Calculated properties

Within r2SCAN0, a Zr atom occupying a Cu lattice site in 2H-CuAlO2 (P6_3/mmc, No. 194) (1 of 8 replaced) (remark: doubtful: the moment doesn't fit the electron count, so bands are partly filled on this k-mesh) is found to have a calculated widest gap near the Fermi level of 0.700 eV, a calculated gap between filled and empty levels of 0.000 eV, a net spin moment of the cell of 1.221 μB and a largest spin moment on one atom of 0.397 μB. RhSbS (P213) was studied in MVS, where its calculated widest gap near the Fermi level equals 1.128 eV and its calculated gap between filled and empty levels equals 1.128 eV. Within HISS, a sheet of ordered Hf0.8Ti0.2S0.2Se1.8 is found to have a calculated widest gap near the Fermi level of 1.483 eV and a calculated gap between filled and empty levels of 1.483 eV. Cd substituting for Tl in LiTlSe2 (I-42d) (1 in 8) was studied in DFT-HSE06, where its calculated widest gap near the Fermi level equals 1.627 eV and its calculated gap between filled and empty levels equals 0.000 eV.